Simulation summary

1. CrCu₂Ni₉ [P4/mmm], neutral Cr-on-Ni antisite defect (site 3 of 4), 48-atom cell, from the pure elements: r2SCAN defect formation enthalpy ΔH_f 0.45 eV
2. GeLaNPd [P4/nmm]: HSE06 calculated band gap E_g 0.00 eV
3. AsMnSe₄ [C2/m], freestanding sheet, 2 layers: HSE06 calculated band gap E_g 0.00 eV
4. Hf₅N₅Zr [C2/m], neutral N vacancy (site 1 of 3), 33-atom cell: r2SCAN density of electronic states g(E) within roughly 0.4 eV on either side of the Fermi level 0.368 states/eV per atom